## gaseous AsI2, name: arsenic diiodide
r²SCAN-D4//ωB97X-D3(BJ) results
remark: not checked against measurements; a ground state's spin is unsure
adiabatic electron affinity (AEA): 1.93 eV